HSE06 run on tetragonal La₂ScGe₂ (P4/mbm, No. 127) finished: average DOS within approximately ±0.2 eV of the Fermi level = 0.568 states/eV per atom